{"formula": "rhombohedral ordered InSe₀.₅S₀.₅", "sg": "R3m, No. 160", "case": "two-dimensional crystal, 4 ML", "xc": "PBE+D3(BJ)", "energy of cleavage [J/m²]": 0.32}
{"formula": "hexagonal WS₂", "sg": "P6₃/mmc, No. 194", "case": "two-dimensional crystal, 4 ML", "xc": "MACE-MPA-0+D3(BJ) (machine-learned potential)", "energy of cleavage [J/m²]": 0.50}